r²SCAN+rVV10 run on tetragonal (P4mm) BaTiO3(001) sandwiched between RuO2-terminated SrRuO3(001) electrodes under short-circuit conditions, 17 cation planes thick, ending in BaO, cubic perovskite SrRuO3 strained to fit the film, abrupt single-domain model, at the interface that the polarization points toward (remark: not checked against measurements) finished: interfacial Ba–Ru contact density (Ba in the film, Ru in the electrode) = 25.4 per nm², shortest Ba(film)–Ru(electrode) distance = 3.42 Å, mean interfacial bond length between film Ba and electrode Ru = 3.42 Å, interfacial Ba–Sr contact density (Ba in the film, Sr in the electrode) = 6.4 per nm², shortest Ba(film)–Sr(electrode) distance = 3.93 Å, mean interfacial bond length between film Ba and electrode Sr = 3.93 Å